Calculated properties

We ran DFT-LDA on BaHfN$_{2}$ in No. 129 (remark: doubtful) and found that its hole effective mass (harmonic mean over directions) is 0.462 m_0.

When SrTaH7 in P21/m is calculated with LMBJ, the hole effective mass (harmonic mean over directions) is 2.879 m_0.

When β-gallium monosulfide is calculated with MS1, the hole effective mass (harmonic mean over directions) is 0.559 m_0.

When YAl$_{3}$O$_{6}$ in No. 148 is calculated with MS-B86bl, the hole effective mass (harmonic mean over directions) is 1.385 m_0.

We ran SCAN on InAlPAs in P3m1 and found that its hole effective mass (harmonic mean over directions) is 0.220 m_0.

When Li$_{3}$AgLu$_{4}$S$_{8}$ in No. 164 is calculated with optPBE-vdW, the hole effective mass (harmonic mean over directions) is 0.455 m_0.

We ran rVV10 on C2H6N4Se2 in P21/c (at 4.5 GPa) (remark: doubtful) and found that its hole effective mass (harmonic mean over directions) is 1.264 m_0.

We ran WC on PbCd$_{3}$SeTe$_{3}$ in No. 25 (+1% biaxial strain in the (001) plane) (remark: doubtful) and found that its hole effective mass (harmonic mean over directions) is 0.804 m_0.